* Cs2LiVI6 in P-3m1, +2% uniaxial strain along [0001]: SevenNet-0 (machine-learned potential) volume per atom 42.1 Å³/atom
* palladium gallium fluoride (PdGaF₆) in P-1, #2: MS-PBEl density of states within about 0.2 eV of the Fermi energy 0.592 states/eV per atom
* rubidium vanadium bromide (Rb₂VBr₅) in I4mm, #107, uniaxially strained by -1.6% along [001]: PBEsol spin polarization P close to the Fermi level 100 %, maximum local spin moment 1.864 Bohr magnetons, strain energy 0.228 meV per atom, uniaxial stress (+ tensile, − compressive) -0.125 GPa
* AsTe in Fm-3m, -1% uniaxial strain along [001]: PBEsol+SOC volume per atom 24.9 Å³/atom